Computed values

Calculations on ordered AlP0.75As0.25 (#121) (-0.5% biaxial strain in the (001) plane) with HSE06@PBE yield a calculated band gap E_g of 2.05 eV. With DFT (PBEsol), we obtain for AlAgCu (#74) a calculated band gap E_g of 0.00 eV. With r2SCAN+SOC, we obtain for ordered Ge0.375Si0.625 (#38) a calculated band gap E_g of 0.48 eV. Calculations on fluorite-type cobalt disilicide (#225) (-1% biaxial strain in the (001) plane) with DFT (r2SCAN) yield a calculated band gap E_g of 0.00 eV. Calculations on ordered CdSe0.5Te0.5 (#160) with rSCAN yield a calculated band gap E_g of 0.59 eV. With DFT (r2SCAN), we obtain for TaW6 (#12) (-3.6% biaxial strain in the (001) plane, other dimensions held) a calculated band gap E_g of 0.00 eV. With DFT (PBEsol), we obtain for GeSc2Te4 (I-4m2) (remark: doubtful: the gap is so narrow that the bands may be crossed or inverted) a calculated band gap E_g of 0.08 eV. With DFT (PBEsol), we obtain for ordered Mg0.5Zn0.5S (#166) (on the lattice of MgZnSe2) a calculated band gap E_g of 0.99 eV. Calculations on Sr2ZrHfO6 (Pmm2) with WC yield a calculated band gap E_g of 3.42 eV. With DFT (r2SCAN), we obtain for Mo2SSeTe2 (P3m1) a calculated band gap E_g of 0.18 eV. With DFT (r2SCAN), we obtain for TiSiO4 (Cmmm) a calculated band gap E_g of 1.51 eV. With GW (G₀W₀@PBEsol), we obtain for ferroelectric orthorhombic hafnium(IV) oxide a calculated band gap E_g of 6.12 eV. Measurements on HfO2 (monoclinic, P21/c) find a band gap of 5.7 eV. With DFT (PBE), we obtain for SnZn2PAs (P4mm) a calculated band gap E_g of 0.00 eV. Calculations on an atomically thin sheet of Al4TeSeS2 with HSE06@PBE yield a calculated band gap E_g of 2.30 eV. With PBEsol+D3(BJ)-ATM, we obtain for SiCO4 (Cmmm) (at 20 GPa) a calculated band gap E_g of 1.89 eV. With DFT (LDA), we obtain for Si6Ge5C (#8) (+1.8% shear strain between [001] and [010]) (remark: doubtful: the gap is so narrow that the bands may be crossed or inverted) a calculated band gap E_g of 0.07 eV.